With PET-OMat-S (machine-learned potential), we obtain for CrV3O6 in R3 a lowest optical phonon at the zone centre (negative if imaginary) of 218.3 cm⁻¹.